Calculated properties

[TASK] N-decorated O vacancy near the interface of amorphous HfO2 on amorphous InGaZn4O7, 0.9 Å into the amorphous InGaZn4O7 from interface 2 (remark: one site in one model; a metastable level in HSE06; includes a wider rearrangement of the stack; the same calculation in HSE06 missed its lab check): (+3/+2) charge transition level above the a-InGaZn4O7 VBM = 1.12 eV, (+1/0) charge transition level above the a-InGaZn4O7 VBM = 1.00 eV
[HISS] an O vacancy with added H near the interface of amorphous Al2O3 on amorphous InGaZn4O7, 6.4 Å into the amorphous InGaZn4O7 from interface 1 (remark: one site in one model; a metastable level in HSE06; the glass itself may hold the carrier; the passivant doesn't stay bonded at the defect; includes a wider rearrangement of the stack; the same calculation in HSE06 missed its lab check): (+3/+2) charge transition level above the a-InGaZn4O7 VBM = 2.94 eV